Q: What does r2SCAN+rVV10 give for Tl2ScInI6 in R3?
A: The Sc-site V_zz is 0.085 ×10²¹ V/m², the scandium electric field gradient (EFG) asymmetry parameter is 0.00, the magnitude of e²qQ/h at the Sc site is 0.455 MHz, the max. NQR freq. (Sc) is 0.097 MHz, the In-site V_zz is 1.76 ×10²¹ V/m² and the indium electric field gradient (EFG) asymmetry parameter is 0.00.

Task: estimate the r2SCAN+rVV10 result for monoclinic Na₃YU₂Se₆ in C2/m.
Answer: Y-site V_zz 0.56 ×10²¹ V/m² and yttrium electric field gradient (EFG) asymmetry parameter 0.27

Task: estimate the r2SCAN+rVV10 result for orthorhombic Cs₂SrBr₄ in Cmce.
Answer: Cs-site V_zz 2.09 ×10²¹ V/m², cesium electric field gradient (EFG) asymmetry parameter 0.75, magnitude of e²qQ/h at the Cs site 0.173 MHz, max. NQR freq. (Cs) 0.035 MHz, Sr-site V_zz 2.42 ×10²¹ V/m² and strontium electric field gradient (EFG) asymmetry parameter 0.49

Q: What does r2SCAN+rVV10 give for triclinic C₄H₇ONICl in P-1?
A: The O-site V_zz is 10.7 ×10²¹ V/m², the oxygen electric field gradient (EFG) asymmetry parameter is 0.81, the magnitude of e²qQ/h at the O site is 6.65 MHz, the max. NQR freq. (O) is 1.81 MHz, the N-site V_zz is -7.91 ×10²¹ V/m² and the nitrogen electric field gradient (EFG) asymmetry parameter is 0.05.

Task: estimate the r2SCAN result for Zr6RuZn in I4/mmm.
Answer: Ru-site V_zz -1.63 ×10²¹ V/m², ruthenium electric field gradient (EFG) asymmetry parameter 0.00, magnitude of e²qQ/h at the Ru site 18.2 MHz, max. NQR freq. (Ru) 5.45 MHz, Zn-site V_zz -2.91 ×10²¹ V/m² and zinc electric field gradient (EFG) asymmetry parameter 0.00

Task: estimate the r2SCAN result for monoclinic RaY₂Si₃O₁₀ in P2₁/m.
Answer: Ra-site V_zz 21.2 ×10²¹ V/m², radium electric field gradient (EFG) asymmetry parameter 0.29, Y-site V_zz 4.59 ×10²¹ V/m² and yttrium electric field gradient (EFG) asymmetry parameter 0.80

Task: estimate the r2SCAN result for tetragonal CaLa₂Pd₄Sb₃ in P-4m2.
Answer: Ca-site V_zz 3.76 ×10²¹ V/m², calcium electric field gradient (EFG) asymmetry parameter 0.00, magnitude of e²qQ/h at the Ca site 3.71 MHz, max. NQR freq. (Ca) 0.795 MHz, La-site V_zz 6.50 ×10²¹ V/m² and lanthanum electric field gradient (EFG) asymmetry parameter 0.25

Q: What does r2SCAN+rVV10 give for trigonal Cu₂Pt(NH₃)₂(CN)₆ in P-3m1?
A: The H-site V_zz is 3.65 ×10²¹ V/m², the hydrogen electric field gradient (EFG) asymmetry parameter is 0.10, the magnitude of e²qQ/h at the H site is 0.252 MHz and the max. NQR freq. (H) is 0.196 MHz.

Q: What does r2SCAN give for monoclinic Y₄AsP₂S in P2/m?
A: The As-site V_zz is 1.14 ×10²¹ V/m², the arsenic electric field gradient (EFG) asymmetry parameter is 0.06, the magnitude of e²qQ/h at the As site is 8.59 MHz, the max. NQR freq. (As) is 4.30 MHz, the S-site V_zz is -0.69 ×10²¹ V/m² and the sulfur electric field gradient (EFG) asymmetry parameter is 0.81.

Task: estimate the r2SCAN+rVV10 result for orthorhombic CsAuPaTe₃ in Cmcm.
Answer: Cs-site V_zz 3.72 ×10²¹ V/m², cesium electric field gradient (EFG) asymmetry parameter 0.46, magnitude of e²qQ/h at the Cs site 0.309 MHz and max. NQR freq. (Cs) 0.065 MHz

Task: estimate the r2SCAN+rVV10 result for monoclinic Rb₂SnCl₄F₂ in C2/m.
Answer: Cl-site V_zz 16.1 ×10²¹ V/m², chlorine electric field gradient (EFG) asymmetry parameter 0.10, magnitude of e²qQ/h at the Cl site 31.7 MHz, max. NQR freq. (Cl) 15.9 MHz, F-site V_zz 12.6 ×10²¹ V/m² and fluorine electric field gradient (EFG) asymmetry parameter 0.14

Q: What does r2SCAN give for tetragonal Ti₂NiPdCu₂In₂ in P-4m2?
A: The Ti-site V_zz is 0.26 ×10²¹ V/m², the titanium electric field gradient (EFG) asymmetry parameter is 0.87, the magnitude of e²qQ/h at the Ti site is 1.57 MHz, the max. NQR freq. (Ti) is 0.308 MHz, the Ni-site V_zz is 0.13 ×10²¹ V/m² and the nickel electric field gradient (EFG) asymmetry parameter is 0.00.

Q: What does r2SCAN give for orthorhombic LiSr₂InGe₂ in Pnma?
A: The Li-site V_zz is -0.01 ×10²¹ V/m², the In-site V_zz is -1.08 ×10²¹ V/m², the indium electric field gradient (EFG) asymmetry parameter is 0.52, the magnitude of e²qQ/h at the In site is 20.1 MHz and the max. NQR freq. (In) is 3.28 MHz.

Q: What does r2SCAN give for rhombohedral Li₃Y₃SnS₈ in R-3m?
A: The Li-site V_zz is 0.03 ×10²¹ V/m², the lithium electric field gradient (EFG) asymmetry parameter is 0.05, the magnitude of e²qQ/h at the Li site is 0.029 MHz, the max. NQR freq. (Li) is 0.014 MHz, the Y-site V_zz is 3.08 ×10²¹ V/m² and the yttrium electric field gradient (EFG) asymmetry parameter is 0.33.

Task: estimate the r2SCAN result for orthorhombic SrCaZnGa in Amm2.
Answer: Ga-site V_zz 8.35 ×10²¹ V/m², gallium electric field gradient (EFG) asymmetry parameter 0.63, magnitude of e²qQ/h at the Ga site 34.5 MHz and max. NQR freq. (Ga) 18.4 MHz

Q: What does r2SCAN give for tetragonal TiTa₂Rh in P4mm?
A: The Ti-site V_zz is 0.50 ×10²¹ V/m², the titanium electric field gradient (EFG) asymmetry parameter is 0.00, the magnitude of e²qQ/h at the Ti site is 3.01 MHz, the max. NQR freq. (Ti) is 0.644 MHz, the Rh-site V_zz is -9.59 ×10²¹ V/m² and the rhodium electric field gradient (EFG) asymmetry parameter is 0.00.

Task: estimate the r2SCAN result for orthorhombic Dy₃Pd₂Ga₉ in Immm.
Answer: Pd-site V_zz 1.41 ×10²¹ V/m², palladium electric field gradient (EFG) asymmetry parameter 0.63, magnitude of e²qQ/h at the Pd site 22.4 MHz and max. NQR freq. (Pd) 6.30 MHz

Task: estimate the r2SCAN result for HfZrNi6 in P63/mmc.
Answer: Hf-site V_zz -4.55 ×10²¹ V/m², hafnium electric field gradient (EFG) asymmetry parameter 0.00, magnitude of e²qQ/h at the Hf site 371 MHz, max. NQR freq. (Hf) 79.4 MHz and Zr-site V_zz 0.04 ×10²¹ V/m²

Task: estimate the r2SCAN result for orthorhombic SrIrPtAl₅ in Imm2.
Answer: Sr-site V_zz 7.92 ×10²¹ V/m², strontium electric field gradient (EFG) asymmetry parameter 0.25, magnitude of e²qQ/h at the Sr site 58.4 MHz and max. NQR freq. (Sr) 9.68 MHz

Task: estimate the r2SCAN+rVV10 result for PdN2F2 in C2/m.
Answer: N-site V_zz -11.4 ×10²¹ V/m², nitrogen electric field gradient (EFG) asymmetry parameter 0.01, magnitude of e²qQ/h at the N site 5.62 MHz, max. NQR freq. (N) 4.22 MHz, F-site V_zz -14.4 ×10²¹ V/m² and fluorine electric field gradient (EFG) asymmetry parameter 0.50

Task: estimate the r2SCAN+U result for orthorhombic SrNi₂Ti₂O₇ in Fmm2.
Answer: Sr-site V_zz -2.53 ×10²¹ V/m², strontium electric field gradient (EFG) asymmetry parameter 0.26, magnitude of e²qQ/h at the Sr site 18.7 MHz, max. NQR freq. (Sr) 3.09 MHz, Ni-site V_zz 3.06 ×10²¹ V/m² and nickel electric field gradient (EFG) asymmetry parameter 0.01

Task: estimate the r2SCAN+rVV10 result for monoclinic C₂₀H₁₂CuN₂O₄ in C2/c.
Answer: N-site V_zz -5.56 ×10²¹ V/m², nitrogen electric field gradient (EFG) asymmetry parameter 0.02, magnitude of e²qQ/h at the N site 2.75 MHz, max. NQR freq. (N) 2.08 MHz, Cu-site V_zz -4.75 ×10²¹ V/m² and copper electric field gradient (EFG) asymmetry parameter 0.23

Task: estimate the r2SCAN result for hexagonal LaMgSn in P6₃/mmc.
Answer: Mg-site V_zz 0.63 ×10²¹ V/m², magnesium electric field gradient (EFG) asymmetry parameter 0.00, magnitude of e²qQ/h at the Mg site 3.02 MHz, max. NQR freq. (Mg) 0.906 MHz, Sn-site V_zz 0.73 ×10²¹ V/m² and tin electric field gradient (EFG) asymmetry parameter 0.00

Q: What does r2SCAN+rVV10 give for GaSbO3 in R-3?
A: The Ga-site V_zz is 0.85 ×10²¹ V/m², the gallium electric field gradient (EFG) asymmetry parameter is 0.00, the magnitude of e²qQ/h at the Ga site is 3.53 MHz, the max. NQR freq. (Ga) is 1.76 MHz, the Sb-site V_zz is -35.4 ×10²¹ V/m² and the antimony electric field gradient (EFG) asymmetry parameter is 0.00.